Within r²SCAN+rVV10, the (010) facet of SrSbO₂Cl in No. 11 (12.5 Å thick film) is found to have a calculated bandgap of 3.6 eV.

Cr₁₂Fe₂Ru in No. 87 was studied in GGA-PBEsol, where its calculated bandgap equals 0.0 eV.

Within HSE, the (101) facet of CoPd₄Al₅ in No. 123 (11.6 Å thick film) is found to have a calculated bandgap of 0.0 eV.

Within HSE, the (010) facet of double perovskite La₂ZnIrO₆ (11.5 Å thick film) is found to have a calculated bandgap of 1.5 eV.

The (100) facet of BaCu₂GaS₄ in No. 121 (15.8 Å thick film) was studied in HSE, where its calculated bandgap equals 0.0 eV.

The (101) facet of BaSr₄Zn in No. 123 (11.6 Å thick film) was studied in HSE, where its calculated bandgap equals 0.0 eV.

Within GGA-PBEsol, SrPb₃Ge₂Se₈ in No. 5 is found to have a calculated bandgap of 1.3 eV.

The (112̄0) facet of BaMnWO₆ in No. 149 (5.1 Å thick film) was studied in HSE, where its calculated bandgap equals 3.3 eV.

Within HSE12s, the (110) facet of BaPt₃As in No. 63 (10.9 Å thick film) is found to have a calculated bandgap of 0.0 eV.

Within HSE, the (100) facet of In₄GeS₃ in No. 139 (11.2 Å thick film) is found to have a calculated bandgap of 0.0 eV.

The (11-20) surface of BaLaPd2Sb2 in P-3m1 (4.6 Å film) was studied in HSE, where its calculated bandgap equals 0.0 eV.

Within HSE, a (101) film of Sr2BiF2 (about 8 Å thick (on the ordered crystal's own axes), with H for the outermost F) is found to have a calculated bandgap of 0.0 eV.

The (110) facet of Zr₂TiCu in No. 123 (10.8 Å thick film) was studied in HSE, where its calculated bandgap equals 0.0 eV.

The (010) surface of RbCo3O6 in C2/m (12.6 Å film) was studied in HSE, where its calculated bandgap equals 0.0 eV.

The (110) surface of ReGaSi in P4/nmm (9.0 Å film) was studied in HSE, where its calculated bandgap equals 0.0 eV.

Within HSE03, Pd₆CuAl₂ in No. 69 is found to have a calculated bandgap of 0.0 eV.

Within HSE, Al4Zr3O12 in R-3 is found to have a calculated bandgap of 6.0 eV.

The (100) facet of ordered In₀.₈Al₀.₂As in No. 82 (4.7 Å thick film) was studied in GGA-PBEsol, where its calculated bandgap equals 0.0 eV.

The (001) facet of MgAgF₄ in No. 14 (5.4 Å thick film) was studied in HSE12, where its calculated bandgap equals 0.0 eV.

Within r²SCAN+SOC, the (001) facet of V₁₀Mo in No. 12 (11.2 Å thick film) is found to have a calculated bandgap of 0.0 eV.

Within HSE, the (100) facet of Ba₄AsBr₅ in No. 71 (9.7 Å thick film) is found to have a calculated bandgap of 1.7 eV.

K₄SnPbSe₂Te₂ in No. 6 was studied in evGW0@PBEsol, where its calculated bandgap equals 1.9 eV.

The (100) facet of Nb₂Si in No. 140 (9.2 Å thick film) was studied in HSE, where its calculated bandgap equals 0.0 eV.

Within HSE, a film, in (010) orientation, of La₅FeAg₂ (approximately 12 Å thick, indexed in the unit cell of the ordered structure) is found to have a calculated bandgap of 0.0 eV.